Relaxed structures from a DFT study of these cases:
- a Ga dangling bond (backed by three N) with added O near the interface of Si3N4 on the polar faces of Al0.25Ga0.75N
- a Ga dangling bond (backed by three N) near the interface of Si3N4 on the polar faces of Al0.25Ga0.75N

They can include metastable forms and reference structures, such as a clean host or a free molecule. Learned potentials proposed many of the starting structures, and made any amorphous part.

A periodic cell (Al20Ga55H20N146OSi50, charge -1), relaxed in r2SCAN:
292
Lattice="11.4786 0 0 -0.4415 11.4701 0 -0.3003 -0.2072 23.7841" pbc="T T T"
H 7.275 10.326 0.013
N 10.196 1.206 0.476
N 0.039 6.637 0.541
N 9.173 4.412 0.678
N 6.991 1.985 0.779
N 3.832 2.721 0.831
N 0.748 3.528 0.839
N 6.093 5.033 0.762
N 2.125 8.903 0.832
N 10.562 9.686 0.813
N 4.305 11.083 0.774
N 1.635 0.422 0.941
N 3.102 5.811 0.939
N 8.304 7.377 0.914
N 5.243 8.047 0.901
N 7.468 10.428 0.999
Ga 8.742 2.503 1.238
Ga 10.139 7.863 1.327
Al 9.249 10.974 1.306
Ga 6.535 0.282 1.417
Ga 3.361 0.899 1.429
Al 0.404 1.684 1.351
Ga 5.688 3.195 1.389
Ga 10.949 4.879 1.396
Ga 7.836 5.578 1.44
Al 4.765 6.273 1.441
Ga 1.79 7.053 1.367
Al 0.839 10.193 1.405
Ga 2.579 4.102 1.451
Ga 6.987 8.638 1.534
Ga 3.901 9.335 1.488
N 8.791 2.521 3.246
N 9.228 10.942 3.223
N 0.358 1.759 3.266
N 5.663 3.326 3.349
N 10.964 4.852 3.307
N 10.102 7.847 3.286
N 0.861 10.08 3.316
N 6.528 0.211 3.363
N 3.492 0.959 3.376
N 2.577 4.062 3.398
N 7.826 5.553 3.363
N 4.825 6.334 3.363
N 1.736 7.116 3.364
N 6.948 8.618 3.442
N 3.897 9.324 3.413
Ga 1.685 0.45 3.915
Ga 10.097 1.246 3.937
Ga 6.998 2.018 3.926
Ga 9.202 4.291 3.949
Al 3.043 5.834 3.92
Ga 10.546 9.654 3.925
Ga 3.904 2.758 3.983
Ga 0.805 3.524 3.961
Al 6.088 5.062 3.968
Ga -0.033 6.615 3.989
Ga 8.332 7.348 3.974
Al 5.217 8.082 4.009
Al 2.137 8.86 3.99
Ga 7.456 10.438 3.964
Ga 4.345 11.148 4.029
N 3.001 5.849 5.842
N 1.694 0.463 5.885
N 10.096 1.23 5.885
N 6.99 1.962 5.892
N 3.897 2.755 5.923
N 0.775 3.55 5.911
N 9.254 4.305 5.896
N 6.108 5.048 5.85
N -0.03 6.564 5.937
N 8.336 7.365 5.908
N 5.194 8.133 5.886
N 2.165 8.855 5.889
N 10.534 9.655 5.873
N 7.423 10.459 5.913
N 4.372 11.132 5.978
Al 6.552 0.219 6.529
Ga 8.762 2.503 6.514
Ga 5.674 3.263 6.531
Ga 2.569 4.056 6.519
Al 10.983 4.806 6.523
Ga 7.874 5.562 6.499
Ga 4.777 6.323 6.519
Al 1.723 7.099 6.492
Ga 10.113 7.879 6.535
Ga 6.978 8.649 6.508
Al 3.895 9.367 6.521
Ga 0.829 10.145 6.544
Ga 9.211 10.92 6.545
Ga 3.455 0.967 6.561
Ga 0.382 1.744 6.552
N 6.545 0.224 8.427
N 8.76 2.507 8.449
N 10.995 4.795 8.414
N 7.828 5.557 8.43
N 1.73 7.1 8.378
N 6.946 8.632 8.448
N 3.924 9.328 8.406
N 3.425 1.002 8.521
N 0.413 1.707 8.513
N 5.639 3.288 8.48
N 2.612 4.012 8.473
N 4.831 6.316 8.474
N 10.107 7.916 8.471
N 0.841 10.187 8.508
N 9.211 10.918 8.49
Ga 9.202 4.315 9.036
Ga -0.037 6.608 9.03
Ga 8.315 7.363 9.022
Al 5.224 8.092 9.035
Al 1.704 0.451 9.144
Ga 10.085 1.238 9.12
Ga 6.986 2.004 9.108
Al 3.907 2.769 9.091
Ga 0.845 3.519 9.138
Al 6.111 5.032 9.06
Ga 3.024 5.817 9.097
Ga 2.154 8.863 9.117
Ga 7.429 10.416 9.102
Ga 4.326 11.131 9.059
Ga 10.555 9.7 9.205
N 6.132 4.997 10.948
N -0.012 6.649 10.946
N 8.343 7.385 10.925
N 5.21 8.087 10.916
N 3.913 2.777 10.976
N 9.199 4.319 10.952
N 2.969 5.841 11.038
N 4.283 11.045 10.993
N 1.663 0.443 11.051
N 10.071 1.297 11.051
N 7.053 1.989 11.068
N 0.824 3.494 11.132
N 2.181 8.813 11.081
N 7.426 10.42 11.055
N 10.55 9.763 11.213
Ga 10.973 4.871 11.533
Ga 6.474 0.181 11.631
Ga 3.452 0.966 11.573
Al 8.802 2.584 11.604
Ga 7.861 5.622 11.598
Ga 4.79 6.269 11.567
Ga 10.098 7.908 11.607
Ga 6.983 8.604 11.575
Al 3.932 9.271 11.611
Al 0.351 1.702 11.657
Ga 5.678 3.223 11.676
Al 1.675 7.073 11.68
Ga 2.616 4.049 11.796
Ga 9.114 11.043 11.819
Ga 0.935 10.121 11.88
H 0.259 1.476 13.23
O 3.57 1.106 13.38
N 9.028 2.956 13.392
N 10.812 5.226 13.448
N 6.976 8.258 13.444
N 6.084 0.099 13.459
N 8.093 5.772 13.505
N 5.018 6.106 13.459
N 1.403 7.156 13.547
N 9.995 7.83 13.498
N 4.056 8.7 13.556
N 5.508 3.085 13.715
N 2.976 4.295 13.658
N 9 0.026 13.781
N 1.538 9.825 13.826
H 0.006 4.557 13.869
Si 9.174 4.573 13.939
Si 8.396 7.421 14.008
Si 5.491 7.615 14.045
H 4.271 9.626 13.963
H 6.474 3.11 14.062
Si -0.207 6.856 14.115
Si 4.954 1.183 14.186
Si 4.593 4.631 14.203
H 0.478 2.659 14.302
Si 2.379 8.355 14.32
H 9.247 10.964 14.352
Si 7.351 -0.057 14.586
Si 8.898 1.759 14.618
N 0.583 3.432 14.971
Si 2.201 3.909 15.111
Si 0.875 10.611 15.121
N 7.429 1.462 15.324
N 1.485 0.809 15.422
N 9.261 4.347 15.605
N 10.651 10.638 15.565
N 3.356 2.723 15.731
N 8.462 7.888 15.711
N 4.544 0.389 15.786
N 10.177 1.875 15.799
N 5.689 7.664 15.756
N 6.526 10.211 15.754
N 4.728 4.812 15.942
N -0.371 6.815 15.873
Si 10.675 3.485 16.024
N 2.81 8.058 16.008
Si -0.105 0.795 16.177
Si 2.967 1.171 16.186
H 9.077 5.126 16.22
N 1.973 5.266 16.25
Si 7.023 8.641 16.265
Si 9.799 7.598 16.746
H 6.397 2.006 16.84
Si 4.551 3.318 16.83
Si 4.373 7.931 16.752
N 1.282 10.02 16.763
Si 5.229 10.862 16.765
Si 3.471 5.381 17.049
Si 0.523 5.773 17.005
Si -0.365 10.186 17.171
N 4.244 9.56 17.424
N 5.696 2.317 17.548
N -0.369 4.229 17.478
Si 2.511 9.167 17.457
H 6.809 6.045 17.685
N 2.554 1.365 17.831
N 10.297 8.91 17.815
N -0.142 0.294 17.899
N 9.398 6.438 17.936
N 6.843 0.1 18.034
N 4.065 6.694 17.95
N 7.084 8.775 17.994
N 3.516 3.999 18.06
H 1.966 0.65 18.23
H 8.83 2.132 18.364
N 0.61 6.756 18.452
Si 7.927 5.994 18.639
Si 7.366 10.358 18.73
Si 2.661 2.754 18.805
Si 10.074 3.891 18.901
Si 5.935 1.272 18.982
N 9.648 2.207 18.972
N 8.359 4.433 19.192
Si 10.565 6.519 19.218
N 2.102 8.854 19.203
Si 10.353 0.682 19.288
N 8.967 10.669 19.383
Si 10.105 9.299 19.511
Si 6.495 8.128 19.554
Si 4.273 6.282 19.671
N 4.973 -0.047 19.813
N 1.277 3.04 19.83
Si 1.605 7.275 19.803
N 10.921 4.989 19.94
N 3.771 2.328 20.021
N 5.426 4.912 20.026
N 2.563 5.865 20.138
N 7.495 6.868 20.092
N 4.891 7.926 20.125
N 6.386 2.483 20.212
N 9.901 7.769 20.18
N 6.632 9.752 20.171
Si 7.111 4.044 20.281
N 2.135 0.321 20.386
Si 1.713 10.067 20.446
Si 1.116 4.664 20.472
N -0.034 9.888 20.477
Si 4.891 3.378 20.608
Si 4.779 9.745 20.65
Si 3.769 0.757 20.652
Si 1.121 1.605 20.912
N 10.979 0.944 21.006
H -0.391 10.706 20.985
Si 8.687 7.374 21.318
N 0.706 7.375 21.43
H 0.166 8.241 21.385
N 3.137 9.877 21.538
Si 7.258 10.093 21.765
N 8.364 0.284 22.022
N 7.35 4.317 22.028
N 0.769 4.837 22.189
N 9.54 6.034 22.222
N 8.202 8.746 22.178
N 4.071 0.946 22.336
N 4.516 3.653 22.273
N 5.531 10.152 22.262
H 7.561 0.823 22.367
Si 9.803 1.261 22.372
N 1.664 2.304 22.401
N 10.106 3.042 22.382
H 5.486 6.15 22.394
Si -0.169 6.249 22.501
Si 8.956 4.409 22.684
Si 5.771 4.756 22.789
Si 4.049 10.831 22.805
Si 3.424 2.42 22.891
Si 0.368 3.357 22.898
H 1.9 8.675 23.595
H 10.208 9.454 23.572
H 7.949 7.33 23.686
H 4.973 7.901 23.664

A periodic cell (Al20Ga55H20N146OSi50, net moment 1 μB), relaxed in r2SCAN:
292
Lattice="11.4786 0 0 -0.4415 11.4701 0 -0.3003 -0.2072 23.7841" pbc="T T T"
H 7.273 10.325 0.015
N 10.195 1.205 0.476
N 0.039 6.637 0.541
N 9.172 4.412 0.68
N 6.99 1.985 0.78
N 3.832 2.72 0.835
N 0.748 3.527 0.842
N 6.09 5.032 0.766
N 2.125 8.903 0.835
N 10.562 9.686 0.815
N 4.304 11.084 0.776
N 1.635 0.421 0.942
N 3.101 5.81 0.941
N 8.303 7.377 0.915
N 5.243 8.047 0.904
N 7.467 10.428 1.001
Ga 8.74 2.503 1.242
Ga 10.138 7.863 1.328
Al 9.248 10.973 1.309
Ga 6.536 0.283 1.421
Ga 3.359 0.898 1.434
Al 0.404 1.683 1.353
Ga 5.688 3.194 1.395
Ga 10.949 4.878 1.399
Ga 7.835 5.578 1.443
Al 4.763 6.274 1.444
Ga 1.791 7.053 1.37
Al 0.839 10.192 1.408
Ga 2.579 4.102 1.454
Ga 6.985 8.638 1.537
Ga 3.901 9.335 1.491
N 8.791 2.521 3.249
N 9.227 10.942 3.226
N 0.359 1.759 3.268
N 10.964 4.852 3.309
N 10.102 7.847 3.288
N 0.862 10.08 3.319
N 6.528 0.211 3.368
N 3.492 0.958 3.381
N 5.662 3.326 3.353
N 2.577 4.061 3.401
N 7.825 5.553 3.365
N 4.825 6.335 3.366
N 1.736 7.117 3.366
N 6.948 8.618 3.446
N 3.898 9.325 3.417
Ga 1.686 0.449 3.916
Ga 10.097 1.246 3.937
Ga 6.998 2.019 3.927
Ga 9.202 4.292 3.948
Al 3.043 5.835 3.92
Ga 10.546 9.654 3.924
Ga 3.903 2.758 3.985
Ga 0.805 3.524 3.959
Al 6.088 5.063 3.968
Ga -0.032 6.615 3.988
Ga 8.332 7.349 3.973
Al 5.217 8.083 4.011
Al 2.138 8.86 3.991
Ga 7.456 10.439 3.965
Ga 4.345 11.148 4.031
N 3.001 5.85 5.845
N 1.697 0.464 5.89
N 10.097 1.231 5.888
N 6.99 1.963 5.896
N 3.896 2.753 5.928
N 0.775 3.55 5.912
N 9.254 4.307 5.897
N 6.108 5.05 5.852
N -0.029 6.565 5.938
N 8.336 7.367 5.91
N 5.193 8.135 5.892
N 2.168 8.856 5.893
N 10.535 9.656 5.875
N 7.424 10.46 5.917
N 4.373 11.133 5.984
Al 6.552 0.219 6.528
Ga 0.385 1.744 6.547
Ga 8.764 2.506 6.507
Ga 5.673 3.266 6.525
Ga 2.57 4.057 6.515
Al 10.985 4.808 6.518
Ga 7.874 5.564 6.494
Ga 4.776 6.325 6.516
Al 1.724 7.1 6.489
Ga 10.114 7.878 6.529
Ga 6.978 8.65 6.506
Al 3.896 9.371 6.523
Ga 0.831 10.146 6.54
Ga 9.211 10.92 6.54
Ga 3.458 0.966 6.563
N 6.546 0.226 8.432
N 8.763 2.51 8.447
N 10.998 4.796 8.413
N 7.828 5.561 8.429
N 1.731 7.102 8.378
N 3.926 9.335 8.416
N 3.431 0.999 8.534
N 0.417 1.707 8.514
N 5.637 3.294 8.478
N 2.612 4.013 8.474
N 4.83 6.321 8.475
N 10.108 7.914 8.47
N 6.947 8.635 8.452
N 0.844 10.187 8.508
N 9.212 10.917 8.493
Ga 9.204 4.321 9.022
Ga -0.035 6.608 9.023
Ga 8.317 7.365 9.015
Al 5.225 8.093 9.032
Al 1.706 0.45 9.141
Ga 10.09 1.239 9.103
Ga 6.985 2.013 9.085
Al 3.907 2.772 9.086
Ga 0.846 3.519 9.129
Al 6.11 5.038 9.052
Ga 3.024 5.818 9.09
Ga 2.155 8.863 9.111
Ga 7.429 10.418 9.094
Ga 4.334 11.132 9.068
Ga 10.56 9.695 9.189
N 9.201 4.327 10.943
N 6.131 5.006 10.945
N -0.012 6.649 10.944
N 8.344 7.389 10.923
N 5.211 8.09 10.918
N 10.071 1.296 11.043
N 7.051 2.01 11.05
N 3.912 2.781 10.977
N 2.967 5.842 11.036
N 4.307 11.05 11.028
N 1.667 0.443 11.056
N 0.823 3.493 11.131
N 2.183 8.814 11.081
N 7.424 10.428 11.064
N 10.559 9.755 11.206
Ga 10.975 4.872 11.521
Ga 6.495 0.218 11.616
Ga 3.454 0.971 11.563
Al 0.352 1.702 11.647
Al 8.801 2.59 11.559
Ga 7.862 5.626 11.585
Ga 4.786 6.275 11.558
Ga 10.1 7.903 11.601
Ga 6.984 8.604 11.567
Al 3.93 9.268 11.607
Ga 5.674 3.239 11.656
Al 1.674 7.072 11.674
Ga 2.611 4.055 11.788
Ga 9.136 11.027 11.768
Ga 0.94 10.118 11.874
H 0.227 1.477 13.225
O 3.592 1.088 13.373
N 9.006 2.943 13.364
N 10.804 5.21 13.445
N 6.978 8.273 13.446
N 6.199 0.306 13.496
N 8.083 5.766 13.501
N 5.008 6.121 13.455
N 1.398 7.146 13.545
N 9.992 7.821 13.494
N 4.055 8.711 13.559
N 5.502 3.113 13.731
N 2.965 4.295 13.657
N 9.043 -0.006 13.781
N 1.538 9.816 13.825
H -0.001 4.543 13.862
Si 9.166 4.569 13.931
H 6.476 3.189 14.04
Si 8.395 7.417 14.005
Si 5.489 7.626 14.043
H 4.231 9.626 14.002
Si -0.211 6.846 14.114
Si 4.932 1.268 14.214
Si 4.573 4.658 14.206
H 0.475 2.642 14.305
Si 2.369 8.344 14.319
H 9.315 10.941 14.341
Si 9.007 1.718 14.529
Si 6.968 11.329 14.587
N 0.574 3.408 14.982
Si 2.193 3.904 15.111
Si 0.877 10.599 15.12
N 7.505 1.435 15.326
N 1.493 0.8 15.416
N 9.242 4.323 15.595
N 10.653 10.637 15.564
N 3.37 2.71 15.712
N 8.461 7.876 15.711
N 4.566 0.402 15.784
N 10.171 1.852 15.787
N 5.685 7.668 15.755
N 6.537 10.2 15.761
N 4.709 4.823 15.943
N -0.379 6.803 15.87
Si 10.661 3.479 16.029
N 2.806 8.049 16.006
Si -0.088 0.787 16.187
Si 2.969 1.166 16.192
H 9.055 5.104 16.209
N 1.959 5.258 16.245
Si 7.028 8.613 16.281
Si 9.799 7.587 16.749
Si 4.537 3.331 16.835
Si 4.367 7.926 16.752
N 1.279 10.014 16.761
Si 5.222 10.862 16.775
H 6.381 2.031 16.879
Si 0.512 5.766 17.007
Si 3.451 5.388 17.053
Si -0.368 10.179 17.173
N 4.239 9.561 17.411
N -0.382 4.219 17.478
Si 2.503 9.158 17.462
N 5.679 2.334 17.564
H 6.809 6.043 17.686
N 2.546 1.368 17.826
N 10.289 8.906 17.812
N -0.143 0.294 17.898
N 9.396 6.43 17.937
N 6.842 0.115 18.022
N 4.056 6.697 17.953
N 7.08 8.778 17.997
N 3.494 4 18.052
H 1.971 0.646 18.235
N 0.607 6.753 18.448
H 8.766 2.139 18.476
Si 7.925 5.989 18.643
Si 7.363 10.362 18.735
Si 2.657 2.751 18.811
Si 10.068 3.889 18.909
Si 5.917 1.276 19
N 9.65 2.205 18.976
N 8.355 4.426 19.194
Si 10.564 6.515 19.223
N 2.1 8.85 19.201
Si 10.354 0.681 19.297
N 8.966 10.671 19.375
Si 10.1 9.295 19.511
Si 6.495 8.128 19.563
Si 4.271 6.279 19.678
N 4.97 -0.055 19.808
N 1.281 3.035 19.837
Si 1.602 7.27 19.805
N 10.923 4.985 19.938
N 3.791 2.316 19.999
N 5.422 4.906 20.019
N 2.561 5.861 20.136
N 7.494 6.865 20.093
N 4.889 7.925 20.125
N 6.391 2.48 20.22
N 9.896 7.766 20.178
N 6.63 9.756 20.171
Si 7.109 4.044 20.291
N 2.133 0.32 20.381
Si 1.71 10.065 20.445
Si 1.116 4.661 20.479
N -0.037 9.887 20.467
Si 4.891 3.375 20.613
Si 3.767 0.749 20.654
Si 4.775 9.74 20.657
Si 1.12 1.6 20.92
N 10.98 0.936 21.01
H -0.395 10.701 20.983
Si 8.686 7.372 21.323
N 0.702 7.372 21.424
H 0.161 8.236 21.38
N 3.135 9.879 21.535
Si 7.255 10.096 21.77
N 8.361 0.285 22.019
N 7.346 4.32 22.032
N 0.768 4.835 22.192
N 9.54 6.032 22.221
N 8.2 8.748 22.173
N 4.07 0.946 22.333
N 4.51 3.652 22.272
N 5.527 10.151 22.261
H 7.558 0.826 22.363
Si 9.8 1.26 22.381
N 1.664 2.301 22.404
N 10.105 3.04 22.381
H 5.476 6.146 22.393
Si -0.169 6.247 22.506
Si 8.954 4.407 22.689
Si 5.766 4.755 22.796
Si 4.047 10.831 22.811
Si 3.422 2.418 22.898
Si 0.366 3.355 22.903
H 1.901 8.676 23.598
H 10.21 9.455 23.575
H 7.946 7.328 23.688
H 4.972 7.9 23.667

A periodic cell (Al20Ga55H20N146OSi50, charge +1), relaxed in r2SCAN:
292
Lattice="11.4786 0 0 -0.4415 11.4701 0 -0.3003 -0.2072 23.7841" pbc="T T T"
H 7.272 10.32 0.016
N 10.196 1.205 0.474
N 0.039 6.637 0.541
N 9.172 4.412 0.68
N 6.99 1.985 0.778
N 3.833 2.72 0.835
N 0.747 3.527 0.842
N 6.089 5.032 0.765
N 2.126 8.903 0.834
N 10.562 9.686 0.814
N 4.304 11.085 0.776
N 8.302 7.376 0.915
N 5.243 8.047 0.903
N 1.637 0.424 0.951
N 3.097 5.809 0.955
N 7.467 10.427 1
Ga 8.739 2.504 1.244
Ga 10.136 7.864 1.33
Al 9.248 10.972 1.309
Ga 6.538 0.282 1.423
Ga 3.366 0.899 1.44
Al 0.399 1.686 1.356
Ga 5.69 3.193 1.398
Ga 10.947 4.878 1.401
Ga 7.835 5.578 1.445
Al 4.77 6.277 1.447
Ga 1.783 7.059 1.375
Al 0.838 10.188 1.409
Ga 2.575 4.093 1.459
Ga 6.986 8.637 1.54
Ga 3.903 9.335 1.493
N 8.791 2.52 3.249
N 9.228 10.941 3.226
N 0.36 1.758 3.269
N 10.965 4.851 3.31
N 10.103 7.847 3.288
N 0.862 10.081 3.318
N 6.529 0.211 3.368
N 3.492 0.958 3.383
N 5.663 3.325 3.354
N 2.578 4.062 3.402
N 7.825 5.553 3.365
N 4.823 6.334 3.366
N 1.738 7.117 3.366
N 6.948 8.617 3.447
N 3.899 9.325 3.417
Ga 1.686 0.449 3.921
Ga 10.097 1.244 3.937
Ga 6.999 2.018 3.929
Ga 9.202 4.292 3.949
Al 3.043 5.834 3.926
Ga 10.546 9.654 3.924
Ga 3.905 2.757 3.987
Ga 0.804 3.523 3.962
Al 6.088 5.062 3.97
Ga -0.033 6.615 3.989
Ga 8.332 7.348 3.974
Al 5.217 8.084 4.013
Al 2.14 8.861 3.993
Ga 7.457 10.438 3.966
Ga 4.347 11.147 4.033
N 3.001 5.849 5.848
N 1.698 0.463 5.893
N 10.099 1.23 5.888
N 6.991 1.963 5.899
N 3.897 2.753 5.93
N 0.777 3.549 5.914
N 9.255 4.306 5.898
N 6.108 5.05 5.854
N -0.027 6.564 5.939
N 8.337 7.365 5.91
N 5.194 8.134 5.893
N 2.169 8.855 5.894
N 10.537 9.655 5.875
N 7.425 10.459 5.918
N 4.374 11.133 5.986
Al 6.554 0.218 6.527
Ga 0.385 1.744 6.547
Ga 8.766 2.505 6.506
Ga 5.674 3.266 6.524
Ga 2.57 4.056 6.516
Al 10.986 4.807 6.517
Ga 7.875 5.563 6.493
Ga 4.777 6.324 6.517
Al 1.724 7.1 6.49
Ga 10.115 7.878 6.527
Ga 6.979 8.649 6.504
Al 3.897 9.37 6.523
Ga 0.832 10.145 6.539
Ga 9.213 10.919 6.538
Ga 3.459 0.965 6.563
N 6.548 0.224 8.434
N 8.765 2.509 8.448
N 10.999 4.795 8.414
N 7.829 5.56 8.43
N 1.732 7.1 8.381
N 3.927 9.335 8.419
N 3.433 0.998 8.538
N 0.419 1.706 8.515
N 5.638 3.293 8.481
N 2.613 4.011 8.477
N 4.831 6.319 8.478
N 10.109 7.913 8.47
N 6.948 8.633 8.452
N 0.846 10.187 8.51
N 9.214 10.916 8.492
Ga 9.205 4.32 9.019
Al 6.112 5.037 9.049
Ga -0.035 6.607 9.021
Ga 8.318 7.364 9.011
Al 5.227 8.092 9.03
Al 1.707 0.449 9.14
Ga 10.092 1.238 9.1
Ga 6.988 2.013 9.078
Al 3.908 2.771 9.083
Ga 0.845 3.518 9.126
Ga 3.024 5.817 9.087
Ga 2.155 8.862 9.107
Ga 7.433 10.415 9.087
Ga 4.336 11.131 9.063
Ga 10.561 9.693 9.184
N 9.202 4.325 10.943
N 6.133 5.005 10.948
N -0.012 6.647 10.945
N 8.344 7.388 10.923
N 5.212 8.087 10.92
N 10.074 1.295 11.043
N 7.053 2.009 11.049
N 3.914 2.78 10.981
N 2.97 5.84 11.041
N 4.308 11.049 11.034
N 1.67 0.442 11.059
N 0.825 3.493 11.134
N 2.183 8.812 11.081
N 7.429 10.424 11.059
N 10.56 9.753 11.204
Ga 10.974 4.871 11.518
Ga 6.504 0.215 11.595
Ga 3.455 0.969 11.563
Al 0.353 1.702 11.647
Al 8.804 2.589 11.555
Ga 5.678 3.237 11.646
Ga 7.866 5.626 11.578
Ga 4.789 6.273 11.552
Ga 10.1 7.903 11.596
Ga 6.985 8.602 11.562
Al 3.929 9.263 11.603
Al 1.673 7.071 11.668
Ga 2.612 4.053 11.773
Ga 9.14 11.025 11.761
Ga 0.937 10.117 11.864
H 0.229 1.485 13.227
O 3.606 1.099 13.375
N 9.004 2.942 13.364
N 10.796 5.209 13.445
N 6.973 8.272 13.445
N 6.207 0.301 13.483
N 8.076 5.768 13.5
N 5.008 6.113 13.459
N 1.399 7.135 13.547
N 9.99 7.82 13.493
N 4.052 8.703 13.56
N 5.51 3.105 13.746
N 2.975 4.292 13.667
N 9.046 -0.013 13.777
N 1.533 9.805 13.825
H -0.012 4.54 13.859
Si 9.159 4.568 13.932
H 6.487 3.171 14.049
Si 8.392 7.419 14.004
Si 5.488 7.627 14.043
H 4.225 9.617 14.004
Si -0.218 6.844 14.115
Si 4.949 1.276 14.213
Si 4.594 4.649 14.22
H 0.471 2.648 14.3
Si 2.368 8.338 14.32
H 9.321 10.936 14.335
Si 8.994 1.712 14.526
Si 6.979 11.318 14.583
N 0.566 3.411 14.984
Si 2.179 3.915 15.129
Si 0.873 10.594 15.119
N 7.487 1.422 15.293
N 1.493 0.797 15.408
N 9.229 4.323 15.598
N 10.65 10.637 15.562
N 3.354 2.728 15.719
N 8.46 7.877 15.71
N 4.57 0.417 15.779
N 10.167 1.854 15.78
N 5.683 7.667 15.755
N 6.527 10.194 15.753
N -0.381 6.805 15.87
Si 10.649 3.483 16.032
N 4.716 4.826 15.952
N 2.805 8.045 16.008
Si -0.091 0.787 16.183
Si 2.966 1.169 16.181
H 9.04 5.106 16.209
N 1.959 5.268 16.249
Si 7.027 8.61 16.284
Si 4.538 3.337 16.842
Si 9.797 7.589 16.751
Si 4.367 7.928 16.756
N 1.275 10.011 16.76
Si 5.221 10.87 16.771
H 6.386 2.037 16.883
Si 0.505 5.771 17.011
Si 3.453 5.395 17.06
Si -0.372 10.181 17.174
N 4.231 9.569 17.4
N -0.383 4.223 17.477
Si 2.497 9.159 17.468
N 5.675 2.332 17.563
H 6.811 6.044 17.685
N 2.544 1.371 17.817
N 10.287 8.908 17.813
N -0.142 0.298 17.894
N 9.398 6.432 17.94
N 6.839 0.119 18.018
N 4.057 6.702 17.957
N 7.077 8.783 17.997
N 3.49 4.003 18.053
H 1.947 0.658 18.212
N 0.607 6.756 18.449
H 8.761 2.143 18.484
Si 7.925 5.99 18.645
Si 7.364 10.366 18.736
Si 2.658 2.749 18.813
Si 10.067 3.891 18.912
Si 5.909 1.278 19.005
N 9.652 2.209 18.973
N 8.357 4.429 19.196
Si 10.565 6.518 19.227
N 2.101 8.851 19.202
Si 10.355 0.685 19.297
N 8.966 10.675 19.371
Si 10.098 9.299 19.512
Si 6.497 8.132 19.566
Si 4.274 6.281 19.683
N 4.971 -0.059 19.806
N 1.287 3.037 19.84
Si 1.602 7.271 19.808
N 10.929 4.986 19.938
N 3.805 2.309 19.984
N 5.423 4.907 20.016
N 2.564 5.863 20.136
N 7.496 6.869 20.093
N 4.891 7.929 20.124
N 6.395 2.482 20.217
N 9.895 7.769 20.18
N 6.631 9.76 20.171
Si 7.112 4.046 20.294
N 2.133 0.323 20.373
Si 1.709 10.068 20.445
Si 1.121 4.662 20.483
N -0.037 9.889 20.467
Si 4.892 3.376 20.613
Si 3.768 0.746 20.652
Si 4.776 9.74 20.66
Si 1.119 1.599 20.922
N 10.98 0.937 21.009
H -0.396 10.703 20.983
Si 8.686 7.373 21.328
N 0.699 7.372 21.421
H 0.163 8.239 21.382
N 3.133 9.883 21.533
Si 7.255 10.101 21.772
N 8.36 0.289 22.018
N 7.346 4.322 22.032
N 0.771 4.836 22.194
N 9.541 6.032 22.219
N 8.199 8.751 22.172
N 4.071 0.947 22.33
N 4.506 3.653 22.268
N 5.526 10.153 22.26
H 7.558 0.829 22.368
Si 9.8 1.261 22.384
N 1.663 2.298 22.406
N 10.106 3.041 22.38
H 5.473 6.145 22.391
Si -0.17 6.247 22.509
Si 8.954 4.407 22.691
Si 5.765 4.755 22.797
Si 4.048 10.834 22.814
Si 3.422 2.417 22.9
Si 0.365 3.354 22.904
H 1.902 8.675 23.597
H 10.21 9.455 23.573
H 7.942 7.326 23.689
H 4.974 7.902 23.666
